According to r2SCAN+SOC, the N<sub>i</sub><sup>0</sup> defect in TaPt<sub>9</sub>Ga<sub>2</sub> (P4/mmm) (24-atom simulation cell, with respect to the elemental phases) (remark: doubtful: it includes the strain energy of another functional's geometry) has an E<sub>f</sub> of 3.55 eV. At the LDA level, B substituting for Ga in zinc-blende GaN (F-43m) (1 in 16) shows a calculated max. energy gap near E<sub>F</sub> of 2.090 eV and a calculated energy of the lowest unoccupied state relative to the highest occupied state of 2.090 eV. Measurements on undoped GaN (cubic, F-43m) find a band gap of 3.3 eV.